DFT results

At the r2SCAN on HSE06 geometries level, Ca on Hf's site next to S on O's site in monoclinic HfO2 (space group P21/c) (charge -1, spin 1/2, on the O site with 3 Hf at a mean 2.08 Å, about C1 symmetry, nucleus: Hf with 6 O at 2.03 to 2.20 Å and 1 S at 2.47 Å, 2.47 Å from the atom with the most spin) (remark: this charge is never the stable one; the isotropic part lacks core polarization) shows an isotropic ¹⁷⁷Hf hyperfine coupling a of -16.7 MHz and an axial ¹⁷⁷Hf hyperfine coupling b (A∥ = a + 2b) of -0.86 MHz.